Simulation summary

According to r2SCAN+rVV10, a pseudomorphic W film on V(100) (1-ML overlayer) (remark: the slab's magnetism may be an artefact) has a work function Φ of 4.38 eV, a shortest interfacial bond length to substrate V of 2.47 Å, a QTAIM (Bader) charge per atom of the first layer of -0.58 e, an absolute Hirshfeld spin moment per atom of the top layer of 0.27 Bohr magnetons and a d-band centre of the outermost atomic layer, referenced to the Fermi energy of 0.15 eV. According to rev-vdW-DF2, butanal adsorbed on bare TiN(100) (molecular adsorbate, areal density 0.86 nm⁻²) has a min. d(O–Ti), adsorbate O to surface Ti of 1.84 Å. According to rev-vdW-DF2//r2SCAN+rVV10, the etch step (*Ge)2(*GeH)GeH + NH3(g) → (*Ge)2GeH(NH2) + *GeH2 (NH3 breaking the Ge-Ge dimer bond) on Ge(100)-2×1 with the dangling bond of every dimer atom saturated by one H (1.28 nm² supercell) (remark: r2SCAN+rVV10 missed its lab check on barriers) has an energy barrier from the adsorbed reactants to the transition state of 0.90 eV, an E<sub>TS</sub> (relative to separated reactants) of 0.68 eV, an E<sub>a</sub>,rev of 0.32 eV and a ΔE‡_overall (maximum of E<sub>j</sub> − E<sub>i</sub> with state j after state i) of 0.90 eV. At the CCSD(T)//ωB97X-D3(BJ) level, the dissociative (e,2e) reaction of gas-phase SeOF<sub>3</sub> leading to neutral SeOF<sub>2</sub> and the F⁺ ion (remark: not checked against measurements) shows a minimum energy thermochemically required for the reaction at 0 K of 18.08 eV.